With r2SCAN+rVV10, we obtain for the etch step (*O)2TiF2 + HF(g) → (*O)TiF3 + *OH (HF breaking the Ti-O back bond; once the site has reacted with 1 HF; Ti in place of the reacting Si atom; the site also has a dative bond to *OH) on (101)-oriented α-cristobalite SiO2 with 4.9 single surface silanol groups per square nanometer (1.63 nm² cell) a ΔE_ZPE, adsorbed reactant to TS of -0.08 eV, a vibrational zero-point correction to the saddle-point energy relative to the infinitely separated reactants of 0.00 eV, a ZPE correction to the reactant adsorption energy of 0.09 eV and a ΔZPE of reaction, from isolated reactants to product of 0.10 eV.
Calculations on the reaction SiHCl3(g) + H* → SiHCl2* + HCl(g) (exchange with a surface group; the two bonds swap partners) at a surface Si atom on H-covered Si(110) (1.25 nm² cell) with r2SCAN+rVV10 yield a change in activation energy on including ZPE, with the adsorbed state as the initial state of -0.08 eV, a ZPE contribution to the saddle-point energy relative to the separated reactants of -0.07 eV, a zero-point energy correction to the adsorption energy before reaction of 0.01 eV and a ZPE(separated products) − ZPE(separated reactants) of -0.05 eV.